Calculated properties

Within DFT-HSE06, scheelite VLuO₄ ((001) plane strained biaxially by +1.6%) is found to have a theoretical band gap of 4.27 eV. In experiments on unstrained VLuO4 (I41/amd), the band gap is 3.8 eV (single crystal). Within rev-vdW-DF2, NbGaF3 in Pm-3m is found to have a theoretical band gap of 0.00 eV.